Calculated properties

Compound, Space group, System, Method, Average DOS within approximately ±0.2 eV of the Fermi level [states/eV per atom], Spin polarization near E_F [%], Largest local magnetic moment (spin contribution) [μ_B]
Co6Cu, "R-3m, #166", under biaxial strain of +2% in the (0001) plane, r2SCAN+rVV10, 0.660, -60.48, 1.939